Al5P3As2 (space group C2), on the lattice of Ga5P3As2; r2SCAN; calculated minimum direct band gap: 2.217 eV
KBiSn2O6 (space group R3), on the lattice of KBiTi2O6; r2SCAN; calculated minimum direct band gap: 3.949 eV
ordered Sc0.25Al0.5Ga0.25N (space group Cmmm); B1WC; calculated minimum direct band gap: 3.491 eV
CaZnO2 (space group Pmmn), -1.2% biaxial strain in the (001) plane; vdW-DF2; calculated minimum direct band gap: 3.365 eV
ordered In0.5Al0.5P0.5As0.5 (space group Cm); evGW0@r2SCAN; calculated minimum direct band gap: 2.039 eV
Sr3Ca3HfO8 (space group C2/m); B1WC; calculated minimum direct band gap: 5.337 eV
CaAgSb (space group Pnma), +1.5% biaxial strain in the (001) plane; r2SCAN+D4+SOC (remark: doubtful: the gap is so narrow that the bands may be crossed or inverted); calculated minimum direct band gap: 0.430 eV
cyclododecasulfur (sulfur), +1.5% biaxial strain in the (001) plane; r2SCANh; calculated minimum direct band gap: 3.269 eV